First-principles data

Crystal & Theory & Remark & Dissociation energy at 0 K [eV] \\
\hline
gas-phase dissociation RuMeCl3⁺ → RuMeCl2 + Cl⁺ & ωB97M-V//ωB97X-D3(BJ) & not checked against measurements & 6.25 \\
gas-phase dissociation Ru(allyl)I(CO)3⁻ (rearranged) → RuI(CO)3⁻ + allyl & ωB97M-V//ωB97X-D3(BJ) & not checked against measurements & 1.03 \\
the gas-phase dissociation TeOF4⁺ → TeOF3⁺ + F & ωB97M-V//ωB97X-D3(BJ) & not checked against measurements; unsure, as CCSD(T) disagrees; a ground state's spin is unsure & 2.14 \\
gas-phase dissociation AlF3(PMe3)⁺ (in loosely held pieces) → AlF3⁺ + PMe3 & ωB97M-V//ωB97X-D3(BJ) & not checked against measurements & 6.60 \\
the gas-phase dissociation MoO(OEt)⁻ → Mo(OEt) + O⁻ & ωB97M-V//ωB97X-D3(BJ) & not checked against measurements; unsure, as CCSD(T) disagrees & 6.19 \\
the gas-phase dissociation Al(OiPr)3⁻ → Al(OiPr)2 + OiPr⁻ & ωB97M-V//ωB97X-D3(BJ) & not checked against measurements & 3.39 \\
reaction Hf(OH)₃⁺(g) → Hf(OH)₂(g) + OH⁺(g) & ωB97M-V//ωB97X-D3(BJ) & not checked against measurements & 11.94 \\
gas-phase dissociation InMeF⁺ → InF + CH3⁺ & ωB97M-V//ωB97X-D3(BJ) & not checked against measurements & 3.09 \\
gas-phase dissociation ZrCp2Me2⁺ → ZrCpMe2⁺ + Cp & ωB97M-V//ωB97X-D3(BJ) & not checked against measurements & 2.58 \\
gas-phase dissociation Ti(NEtMe)3⁺ (rearranged) → Ti(NEtMe)2 + NEtMe⁺ (rearranged) & ωB97M-V//ωB97X-D3(BJ) & not checked against measurements & 3.29 \\
the gas-phase dissociation TeS2⁻ → TeS + S⁻ & ωB97M-V//ωB97X-D3(BJ) & not checked against measurements & 3.08 \\
gas-phase dissociation V(O)Me⁺ → VO + CH3⁺ & ωB97M-V//ωB97X-D3(BJ) & not checked against measurements & 4.34 \\